Computed values

gaseous Fe(CO)2(py) (name: dicarbonyl(pyridine)iron) was studied in ωB97M-V//ωB97X-D3(BJ) (remark: not checked against measurements; spin-contaminated; a ground state's spin is unsure), where its EA_ad equals 0.93 eV.

gaseous Fe(SiH3)(CO)2 (name: dicarbonyl(silyl)iron) was studied in ωB97M-V//ωB97X-D3(BJ) (remark: not checked against measurements; a ground state's spin is unsure; spin-contaminated), where its AEA (anion rearranges) equals 1.89 eV.

gaseous Rh(NH3) (name: amminerhodium) was studied in PBE0-D3(BJ)//ωB97X-D3(BJ) (remark: not checked against measurements), where its electron affinity (adiabatic, anion in loosely held pieces) equals 0.41 eV and its VDE of the anionic complex of weakly interacting fragments equals 1.09 eV.

Within CCSD(T)//ωB97X-D3(BJ), gaseous Nb(OMe)3 (name: trimethoxoniobium) (remark: not checked against measurements; spin-contaminated) is found to have an EA_ad of 0.04 eV and a vertical electron detachment energy of the anion of 0.51 eV.

Within CCSD(T)//ωB97X-D3(BJ), gaseous Fe(CO)5 (name: pentacarbonyliron) (remark: not checked against measurements; spin-contaminated) is found to have an electron affinity (adiabatic, anion in loosely held pieces) of 0.61 eV and a VDE of the anionic complex of weakly interacting fragments of 3.03 eV.

Within PBE0-D3(BJ)//ωB97X-D3(BJ), gaseous FeO2 (name: iron dioxide) (remark: a ground state's spin is unsure) is found to have an EA_ad of 2.62 eV.

gaseous AuO (name: gold monoxide) was studied in B2GP-PLYP-D3(BJ)//ωB97X-D3(BJ) (remark: this method's mean absolute error is over its lab check's limit), where its EA_ad equals 2.57 eV.

Within PBE0-D3(BJ)//ωB97X-D3(BJ), gaseous ReCl (name: rhenium monochloride) (remark: not checked against measurements; includes a large, rough spin-orbit shift; a ground state's spin is unsure; this method's vertical and adiabatic electronic energies are in an impossible order, so at least one is poor) is found to have an EA_ad of 1.55 eV.

Within CCSD(T)//ωB97X-D3(BJ), gaseous HfCl4(NCMe) (name: (acetonitrile)tetrachlorohafnium) (remark: not checked against measurements; the ion may have a lower form) is found to have an AEA (anion rearranges) of 1.25 eV.

Within B2GP-PLYP-D3(BJ)//ωB97X-D3(BJ), gaseous Ta(SH)3 (name: tris(sulfanyl)tantalum) (remark: not checked against measurements; a ground state's spin is unsure; the neutral has a lower form; this method's vertical and adiabatic electronic energies are in an impossible order, so at least one is poor) is found to have an AEA (anion rearranges) of 3.37 eV.

Within ωB97M-V//ωB97X-D3(BJ), gaseous CuCl (name: copper monochloride) is found to have an EA_ad of 1.28 eV.

gaseous Sn(Me-amd)2 (name: bis(N,N'-dimethylacetamidinato)tin) was studied in B2GP-PLYP-D3(BJ)//ωB97X-D3(BJ) (remark: not checked against measurements; the ion is at best metastable; a dipole-bound anion wouldn't show in this basis), where its AEA (anion rearranges) equals -0.08 eV.